Computed values

Q: What does r2SCAN+U+rVV10 give for Cu4CaO6 (No. 2)?
A: The modulus of rigidity is 29 GPa and the E-modulus is 77 GPa.

Q: What does PBEsol give for NaFe4N4 (I4/m)?
A: The modulus of rigidity is 58 GPa and the E-modulus is 156 GPa.

Q: What does r2SCAN give for Rh4Fe3Sc (No. 229)?
A: The modulus of rigidity is 76 GPa and the E-modulus is 202 GPa.

Task: estimate the r2SCAN result for Ta6NbBi (Pm-3).
Answer: modulus of rigidity 88.8 GPa and E-modulus 230 GPa